First-principles data

GGA-PBEsol gives orthorhombic SnHf$_3$O$_8$(0 0 1) surface [Immm, orthorhombic] (film 10.2 angstroms in thickness) an IP of 7.0 eV.